formula	system	method	remark	maximum total electron ionization cross section σ_max [Å²]	electron energy at the peak of the ionisation cross section [eV]
gaseous AlCl3(SMe2)	name: trichloro(dimethyl sulfide)aluminium	binary-encounter-Bethe (BEB) theory on Hartree-Fock orbitals with an ωB97M-V threshold	not checked against measurements	20.3	70
gaseous SiCl2(NEtMe)	name: dichloro(ethylmethylamido)silicon	binary-encounter-Bethe (BEB) theory on Hartree-Fock orbitals with an ωB97M-V threshold	not checked against measurements	18.8	73